Simulation summary

Task: estimate the DFT (r2SCAN) result for La3Ge4 in Immm.
Answer: mean Bader basin volume V_Bader of La 24.8 Å^3 and mean Bader basin volume V_Bader of Ge 26.3 Å^3

Q: What does r2SCAN+rVV10 give for YNpBr6 in C2?
A: The absolute local spin moment on Np including SOC is 3.62 Bohr magnetons and the net spin moment with SOC is 3.88 μB per formula unit.

Task: estimate the DFT (r2SCAN) result for Ti2Ni2Rh in P4/mbm.
Answer: second-order elastic constant C11 268 GPa, second-order elastic constant C12 199 GPa, second-order elastic constant C13 136 GPa, second-order elastic constant C33 287 GPa, second-order elastic constant C44 67.9 GPa and second-order elastic constant C66 75.7 GPa

Task: estimate the hybrid DFT (HSE06) result for La3WO6(BO3) in P63.
Answer: computed bandgap 4.86 eV

Task: estimate the r2SCAN+rVV10 shifted to the HSE06 gap result for KAg2Zn2Cl7 in R32.
Answer: RI (long-wavelength limit) 1.58, optical permittivity ε_opt 2.50, refractive index at a wavelength of 589 nm 1.60, birefringence in the long-wavelength limit 0.060, Δn at 589 nm 0.066 and Abbe no. 37

Task: estimate the r2SCAN shifted to the HSE06 gap result for Rb2KPaF8 in I-4m2.
Answer: photon energy at which the direct absorption coefficient reaches 1 μm⁻¹ 6.87 eV, computed absorption onset energy minus bandgap 0.09 eV, photon energy at which the direct absorption coefficient reaches 10 μm⁻¹ 7.00 eV, α_dir(589 nm) 0.00 per μm and ideal PCE at 0.5 μm absorber thickness (direct transitions only) 0.0 %

Task: estimate the r2SCAN+U result for Ca2CuRh3O8 in Cm.
Answer: mean Bader basin volume V_Bader of Ca 12.6 Å^3, mean Bader basin volume V_Bader of Cu 13.2 Å^3, mean Bader basin volume V_Bader of Rh 11.9 Å^3 and mean Bader basin volume V_Bader of O 12.9 Å^3

Task: estimate the r2SCAN+U result for Fe2(CO3)3 in R3.
Answer: magnetization M 0.00 μB/atom

Task: estimate the DFT (r2SCAN) result for Cr4Rh4Pt5 in I4/m.
Answer: magnetization M 0.00 μB/atom

Q: What does DFT (r2SCAN) give for HfTiB4 in Immm?
A: The Ti quadrupolar coupling magnitude is 14.9 MHz, the highest pure quadrupole resonance frequency of titanium is 3.19 MHz, the principal EFG component Vzz at the B site is 0.27 ×10²¹ V/m², the B quadrupolar asymmetry parameter ηQ is 0.32, the B quadrupolar coupling magnitude is 0.270 MHz and the highest pure quadrupole resonance frequency of boron is 0.137 MHz.

Q: What does r2SCAN+rVV10 give for C10H10Br2Cl4CuN2 in P-1?
A: The heat of formation is -0.21 eV atom⁻¹.

Q: What does DFT (r2SCAN) give for Zr2SeS2 in C2/c?
A: The unscreened plasma energy of the conduction electrons is 4.09 eV, the lowest principal unscreened plasma frequency is 2.88 eV, the lowest plasmon frequency is 19.80 eV, the plasmonic FOM (−Re ε/Im ε) at 633 nm is 0.02, the solar absorptivity of the opaque material is 53 % and the visible light transmission (VLT) through a 10 nm film is 61 %.

Q: What does DFT (r2SCAN) give for ZrPtIn5 in P4/mmm?
A: The N(EF) with SOC is 0.39 per eV per atom.

Q: What does DFT (r2SCAN) give for La2Zn3In2 in C2/m?
A: The real part of the relative permittivity at 633 nm is -1.2 and the ε″(633 nm) is 24.

Task: estimate the DFT (r2SCAN) result for Ca2LaAlO in P4/mmm.
Answer: ε2 at 3 eV excluding the intraband (Drude) term 8.5 and ε2 at 5 eV excluding the intraband (Drude) term 4.7

Task: estimate the DFT (r2SCAN) result for Ag2V3TeS6 in Amm2.
Answer: density of states at the Fermi energy 0.36 per eV per atom